Computed values

| Compound | Symmetry | System | Functional | Result |
|---|---|---|---|---|
| WTiMo2S8 | P3m1 | - | r2SCAN | density of states within about 0.4 eV of the Fermi level 0.143 states/eV per atom |
| YNi4P2 | P42/mnm | - | PBEsol | density of states within about 0.4 eV of the Fermi level 0.706 states/eV per atom |
| TiAgCu4 | F-43m | Au substituting for Cu, 1 in 16 | HSE06 | density of states within about 0.4 eV of the Fermi level 0.448 states/eV per atom |
| ZrTiN2 | I41/amd | neutral Ti antisite on the Zr site, supercell size: 32 atoms | HSE06 | density of states within about 0.4 eV of the Fermi level 0.354 states/eV per atom |
| LaAg9Zn3 | P-1 | Ag-site Cd (10-fold site), 1 in every 18 substituted | LDA | density of states within about 0.4 eV of the Fermi level 0.405 states/eV per atom |
| HfZrCTe | P63mc | - | HSE06 | density of states within about 0.4 eV of the Fermi level 0.217 states/eV per atom |
| C15 TaCo2 | - | - | r2SCAN | density of states within about 0.4 eV of the Fermi level 1.010 states/eV per atom; spin polarisation near the Fermi level 5.00 %; largest spin moment on one atom 1.459 μB |
| CaMg4Sn3 | P4/mmm | neutral Ca antisite on the Sn site (8-fold site), supercell size: 32 atoms | rev-vdW-DF2 | density of states within about 0.4 eV of the Fermi level 0.368 states/eV per atom |
| Ta2AgF12 | P-1 | - | HSE12s | density of states within about 0.4 eV of the Fermi level 0.188 states/eV per atom |
| Ca2Pd3Sn2 | R3m | neutral Sn vacancy (11-fold site), supercell size: 28 atoms | r2SCAN | density of states within about 0.4 eV of the Fermi level 0.461 states/eV per atom |
| Ti2V2Cu | Fmmm | - | HISS | density of states within about 0.4 eV of the Fermi level 0.801 states/eV per atom |
| L12 Pt3Sn | Pm-3m | Pt-site Au, doped with 8.33% gold | vdW-DF3-opt2 | density of states within about 0.4 eV of the Fermi level 0.325 states/eV per atom |
| Y4HfN5 | I4/m | P substituting for N (next to 2 Hf and 4 Y), 1 in 15 | HSE06 | density of states within about 0.4 eV of the Fermi level 0.124 states/eV per atom |
| Zr8C3N4 | C2/m | neutral C vacancy (site 2 of 2), 30-atom cell | r2SCAN+SOC | density of states within about 0.4 eV of the Fermi level 0.293 states/eV per atom |
| Cu2GeS3 | Imm2 | - | r2SCAN+rVV10 | density of states within about 0.4 eV of the Fermi level 0.105 states/eV per atom |
| Ba3Zr2TaO9 | P-3m1 | O-site Cl (next to 2 Zr), 1 in every 18 substituted | v2-sregTM | density of states within about 0.4 eV of the Fermi level 0.221 states/eV per atom |
| La2Rh4AuAs3 | P-4m2 | neutral As vacancy (4-fold site), supercell size: 30 atoms | HSE06 | density of states within about 0.4 eV of the Fermi level 0.473 states/eV per atom |
| 1T-PtSe2 | - | Pt-site Mg, doped with 16.7% magnesium | rVV10 | density of states within about 0.4 eV of the Fermi level 0.350 states/eV per atom |
| Ni4InAuZn2 | Cmmm | - | EV93 | density of states within about 0.4 eV of the Fermi level 0.507 states/eV per atom |
| MgY2Ni | P4/mmm | neutral interstitial Mg, supercell size: 32 atoms | mBEEF | density of states within about 0.4 eV of the Fermi level 0.683 states/eV per atom |
| Sc5PSe4 | I4/m | Cl substituting for Se, 1 in 12 | HSE06 | density of states within about 0.4 eV of the Fermi level 0.311 states/eV per atom |
| Fe3Co2Ni7 | Amm2 | neutral interstitial C, supercell size: 24 atoms | HSE06 | density of states within about 0.4 eV of the Fermi level 0.224 states/eV per atom; spin polarisation near the Fermi level -11.39 %; net spin moment of the cell 35.98 μB; largest spin moment on one atom 3.435 μB |
| CrPt12Sn3 | P4/mmm | Pt-site Ir (site 2 of 5), 1 in every 24 substituted | OFR2 | density of states within about 0.4 eV of the Fermi level 0.674 states/eV per atom; spin polarisation near the Fermi level 36.00 %; net spin moment of the cell 5.682 μB; largest spin moment on one atom 2.963 μB |
| TaW2Mo | P4/mmm | Ta-site Sc, 1 in every 8 substituted | HSE06 | density of states within about 0.4 eV of the Fermi level 0.371 states/eV per atom |
| Hf4ZrTiN6 | P3 | neutral Zr antisite on the Hf site (site 2 of 2), supercell size: 36 atoms | vdW-DF2 | density of states within about 0.4 eV of the Fermi level 0.293 states/eV per atom |
| NbSi4C5 | I-4m2 | - | HSE06 | density of states within about 0.4 eV of the Fermi level 0.225 states/eV per atom |
| Mn15FeAl16 | Fm-3m | - | HSE12s | density of states within about 0.4 eV of the Fermi level 0.284 states/eV per atom; spin polarisation near the Fermi level -44.23 %; largest spin moment on one atom 3.836 μB |
| CaCu2O3 | Pmmn | - | PBEsol+U | density of states within about 0.4 eV of the Fermi level 0.280 states/eV per atom |
| Sc3Ge4 | Cmcm | - | HSE06 | density of states within about 0.4 eV of the Fermi level 0.273 states/eV per atom |
| Ir7Si | Fm-3m | - | r2SCAN | density of states within about 0.4 eV of the Fermi level 0.744 states/eV per atom |
| CsCl-type RhIn | Pm-3m | Zr substituting for In, 12.5% Zr | MS1 | density of states within about 0.4 eV of the Fermi level 0.506 states/eV per atom |
| fluorite-type YH2 | - | - | HSE06 | density of states within about 0.4 eV of the Fermi level 0.172 states/eV per atom |